Computed values

Crystal	Space group	System	Theory	Remark	Result	experimental value
NiV5	P2/m, No. 10	(001) in-plane biaxial strain of +1%	HSE06 hybrid DFT	-	density of states within about 0.2 eV of the Fermi level 0.837 states/eV per atom; energy relative to the unstrained cell 1.713 meV/atom; mean in-plane stress, positive in tension 1.734 GPa	-
ZrCdSeO6	P312, No. 149	at the lattice parameters of CdTiSeO6	MACE-MPA-0 (machine-learned potential)	-	lowest optical phonon at the zone centre (negative if imaginary) -86.53 cm⁻¹	-
Rb3SO4F	P-43m, No. 215	-	r2SCAN meta-GGA	-	formation energy -2.23 eV per atom	-
gamma-AlTi	P4/mmm, No. 123	-	r2SCAN meta-GGA	-	lattice constant a 2.815 Å; lattice constant c 4.054 Å; density 3.870 g/cm³; mean distance to the nearest neighbour 2.815 Å	AlTi (tetragonal P4/mmm): a = 2.826, c = 4.074 Å (phase in multiphase Dy-doped Ti-Al alloy, XRD Rietveld refinement); AlTi (γ, P4/mmm): density 3.83 g/cm³
K2Fr2OCl2	I4/mmm, No. 139	-	PBE0-1/3	-	calculated smallest direct gap 3.587 eV	-
Ru2CaS6	P-31m, No. 162	-	TASK	-	calculated band gap 0.35 eV	-
ZnBeGe2As4	I-42m, No. 121	-	r2SCAN meta-GGA	without LO-TO splitting	highest zone-center phonon 522 cm⁻¹	-
Li3LuAs2	P-3m1	-	DFT (PBEsol)	doubtful: the gap is so narrow that the bands may be crossed or inverted	calculated smallest direct gap 1.255 eV	-
LiLuC2O6	R-3	+0.8% uniaxial strain along [0001]	r2SCAN+D4	-	energy relative to the unstrained cell 0.182 meV/atom; uniaxial stress, positive in tension 0.703 GPa	-
Zn4Co3Rh	P4/mmm, No. 123	at the lattice parameters of RhPt3Zn4	DFT (PBEsol)	-	density of states within about 0.2 eV of the Fermi level 1.489 states/eV per atom; spin polarisation near the Fermi level -81.12 %; largest spin moment on one atom 1.208 μB	-
Hg6CdS7	R3m, No. 160	-	DFT-LDA	doubtful: it includes the strain energy of another functional's geometry	formation energy -0.38 eV per atom	-
chalcopyrite GaCuSe2	-	-	HLE17	-	calculated band gap 0.89 eV	band gap 1.68 eV (bulk)
Zn3Al	R-3m, No. 166	(0001) in-plane biaxial strain of -1.5%	MS2	-	density of states within about 0.2 eV of the Fermi level 0.294 states/eV per atom	-
NaScF4	P4/mmm, No. 123	-	SevenNet-0 (machine-learned potential)	-	bulk modulus 78 GPa	-
SnLu2MgO6	R-3, No. 148	at the lattice parameters of MgLa2SnO6	r2SCAN meta-GGA	-	lowest optical phonon at the zone centre (negative if imaginary) 116.5 cm⁻¹; mean electronic relative permittivity 3.815; long-wavelength refractive index (mean over directions) 1.953; birefringence (extraordinary less ordinary index) -0.035	-
Zn2GaPN4	I-4	-	PET-MAD-S 1.6 (machine-learned potential)	-	lowest optical phonon at the zone centre (negative if imaginary) 176.7 cm⁻¹	-
V2NbHfC4	Cmmm, No. 65	-	PET-MAD-S 1.6 (machine-learned potential)	-	shear modulus (Hill average) 155.3 GPa; Young's modulus (Hill average) 387.2 GPa; Poisson's ratio (Hill average) 0.247; longitudinal speed of sound in a polycrystal 7.463 km/s; transverse speed of sound in a polycrystal 4.327 km/s; elastic Debye temperature 652.0 K	-
TiZrNa2RbCsO6	Amm2, No. 38	-	DFT (PBEsol)	-	static dielectric constant 10.5	-
Ag4CaAs2	R-3m	-	DFT-LDA	-	calculated band gap 0.00 eV	-
CuIr2Nb	P4/mmm, No. 123	-	DFT (PBEsol)	-	density of states within about 0.2 eV of the Fermi level 0.255 states/eV per atom; mean Fermi velocity 4.987 10⁵ m/s; shear modulus (Hill average) 125.1 GPa; Young's modulus (Hill average) 327.0 GPa; elastic constant C11 403.5 GPa; elastic constant C12 205.5 GPa	-
Hf3Fe2Ni	P4/mmm	-	BLYP	-	lowest optical phonon at the zone centre (negative if imaginary) 53.41 cm⁻¹	-
YZr2Ni	P4mm	-	DFT (PBEsol)	-	formation energy -0.17 eV per atom	-
InGa3N3As	Cm	-	TASK	-	calculated band gap 0.00 eV	-
IrGe2	P6/mmm, No. 191	-	LAK	-	formation energy 0.76 eV per atom	-